Simulation summary

Formula & Case & Method & Remark & Energy change on co-adsorbing the two unreacted molecules (negative means bound) [eV] \\
\hline
amorphous SiO2 with a free OH density of 1.4 nm⁻² & etch step (*O)3SiF + HF(g) + H2O(g) → (*O)2SiF2 + *OH + H2O(g) (HF breaking the Si-O back bond, with H2O as the proton's relay), Si center, neighbors before reaction F (1.58 Å), O (1.62 Å), O (1.64 Å) and O (1.66 Å), scission of the 1.66 Å bond, 1.45 nm² cell & HSE06-D3(BJ)//r2SCAN+rVV10 & not checked against measurements; a lower adsorbed state, with the proton already passed, may exist; one patch of a glass that a learned potential made; one site of one small amorphous model; the surface is metastable, as it has a lower form & -1.04 \\